DFT results

1. Cu₃Ni₃S₈ in R3̄m, Li dopant on a Cu site (6-fold site), substituted fraction x = 1/6: r²SCAN+SOC electronic density of states near the Fermi level (within about 0.4 eV) 0.576 states/eV per atom
2. Ta2MoWSe8 in Pm: r²SCAN+D3(BJ) (remark: doubtful: the cell may not be fully relaxed) electronic density of states near the Fermi level (within about 0.4 eV) 0.355 states/eV per atom
3. XA-type CoFe₂Si: DFT-r2SCAN electronic density of states near the Fermi level (within about 0.4 eV) 0.514 states/eV per atom, spin polarisation in the vicinity of the Fermi level -4.15 %, largest atomic spin magnetic moment 2.827 μB
4. La9In3N2 in P-3m1, Pb substituting for In (site 2 of 2), 1 in 6: mBEEF electronic density of states near the Fermi level (within about 0.4 eV) 0.855 states/eV per atom
5. MAX-phase GaTa₂C, Ir dopant on a Ta site, substituted fraction x = 1/16: vdW-DF3-opt2 electronic density of states near the Fermi level (within about 0.4 eV) 0.375 states/eV per atom
6. InIrO₄ in P2₁/c, neutral Li interstitial defect, simulation box of 24 atoms: DFT-r2SCAN electronic density of states near the Fermi level (within about 0.4 eV) 0.445 states/eV per atom
7. TaSn2Se6, sheet: DFT-HSE06 electronic density of states near the Fermi level (within about 0.4 eV) 0.167 states/eV per atom
8. AgPdF₄ in P2₁/c: DFT-PBEsol electronic density of states near the Fermi level (within about 0.4 eV) 0.421 states/eV per atom
9. FeSi-type AlPd, vanadium dopant on a Pd site, 6.25% V doping: DFT-PBEsol electronic density of states near the Fermi level (within about 0.4 eV) 0.308 states/eV per atom, spin polarisation in the vicinity of the Fermi level 14.76 %, net magnetic moment of the simulation cell (spin only) 2.669 μB, largest atomic spin magnetic moment 2.006 μB
10. Ga₉TiSc₂ in P4/mmm, neutral Ti-on-Ga antisite defect (site 3 of 4), simulation box of 24 atoms: rev-vdW-DF2 electronic density of states near the Fermi level (within about 0.4 eV) 0.506 states/eV per atom
11. Fe3Ni5 in Cmmm: DFT-r2SCAN electronic density of states near the Fermi level (within about 0.4 eV) 0.634 states/eV per atom, spin polarisation in the vicinity of the Fermi level -58.25 %, G_VRH 97.12 GPa, Young's modulus E in the Hill approximation 251.6 GPa, largest atomic spin magnetic moment 3.101 μB, ν_VRH 0.295
12. Ni₄RhTa in F4̄3m: BLYP electronic density of states near the Fermi level (within about 0.4 eV) 1.112 states/eV per atom
13. La₄CaTe₅ in I4/mmm, neutral La-on-Te antisite defect (next to 4 Ca and 2 La), simulation box of 50 atoms: MS-PBEl electronic density of states near the Fermi level (within about 0.4 eV) 0.624 states/eV per atom
14. double perovskite ReCdBa₂O₆: optB88-vdW electronic density of states near the Fermi level (within about 0.4 eV) 0.446 states/eV per atom, spin polarisation in the vicinity of the Fermi level 52.79 %, largest atomic spin magnetic moment 0.731 μB
15. Ti6RuCu5 in Cmm2: HISS electronic density of states near the Fermi level (within about 0.4 eV) 0.494 states/eV per atom
16. Sn₃Au₃CuIn₂ in P3m1, Zn dopant on an In site (4-fold site), substituted fraction x = 1/8: vdW-DF-C09 electronic density of states near the Fermi level (within about 0.4 eV) 0.355 states/eV per atom
17. Ta₄Hf₃C₇ in P1̄: HSEsol electronic density of states near the Fermi level (within about 0.4 eV) 0.225 states/eV per atom
18. Cu₂CaO₃ in Pmmn: DFT-r2SCAN electronic density of states near the Fermi level (within about 0.4 eV) 0.281 states/eV per atom
19. 1T-VS₂: DFT (LDA) electronic density of states near the Fermi level (within about 0.4 eV) 0.671 states/eV per atom, spin polarisation in the vicinity of the Fermi level 4.86 %, largest atomic spin magnetic moment 0.422 μB
20. Cu₂Sr₃O₇ in I4/mmm, Ca dopant on a Sr site (9-fold site), substituted fraction x = 1/12: r²SCAN+D3(BJ)-ATM+SOC electronic density of states near the Fermi level (within about 0.4 eV) 0.483 states/eV per atom
21. RuMn₄Ti₅ in P4/mmm: DFT-PBEsol electronic density of states near the Fermi level (within about 0.4 eV) 0.991 states/eV per atom, spin polarisation in the vicinity of the Fermi level -33.43 %, largest atomic spin magnetic moment 0.921 μB
22. 1T-TaS₂ in P3̄m1, Cu dopant on a Ta site, substituted fraction x = 1/9: DFT-HSE06 electronic density of states near the Fermi level (within about 0.4 eV) 0.304 states/eV per atom
23. Ga₄CoBa in Pmma, Ni dopant on a Co site, substituted fraction x = 1/4: DFT (LDA) electronic density of states near the Fermi level (within about 0.4 eV) 0.450 states/eV per atom
24. Heusler InAg₂Sc, Au dopant on an Ag site, substituted fraction x = 1/16: DFT-PBEsol electronic density of states near the Fermi level (within about 0.4 eV) 0.391 states/eV per atom
25. Ga₃ZnY₂ in P3m1: HISS electronic density of states near the Fermi level (within about 0.4 eV) 0.374 states/eV per atom
26. CuIr₂Ta in I4/mmm, neutral vacancy on the Ir sublattice, simulation box of 32 atoms: DFT-HSE06 electronic density of states near the Fermi level (within about 0.4 eV) 0.391 states/eV per atom
27. ZrTiCN in P4mm, B dopant on a C site (next to 5 Ti and 1 Zr), substituted fraction x = 1/8: optPBE-vdW electronic density of states near the Fermi level (within about 0.4 eV) 0.270 states/eV per atom
28. GaV₃C in Cmcm: DFT-r2SCAN electronic density of states near the Fermi level (within about 0.4 eV) 0.642 states/eV per atom
29. AuV₈Ta₃ in P3m1, neutral vacancy on the vanadium sublattice (site 3 of 4), simulation box of 36 atoms: DFT-HSE06 electronic density of states near the Fermi level (within about 0.4 eV) 0.720 states/eV per atom
30. TiTa₂C₂Si in I4mm, neutral vacancy on the Ti sublattice, simulation box of 30 atoms: HSE12s electronic density of states near the Fermi level (within about 0.4 eV) 0.338 states/eV per atom
31. Mn2B in I4/mcm: DFT-HSE06 electronic density of states near the Fermi level (within about 0.4 eV) 0.582 states/eV per atom
32. Al₁₃Mg₃ in Amm2, Mn dopant on a Mg site (next to 10 Al and 2 Mg), substituted fraction x = 1/6: DFT (LDA) electronic density of states near the Fermi level (within about 0.4 eV) 0.395 states/eV per atom, spin polarisation in the vicinity of the Fermi level -5.89 %, net magnetic moment of the simulation cell (spin only) 2.895 μB, largest atomic spin magnetic moment 3.246 μB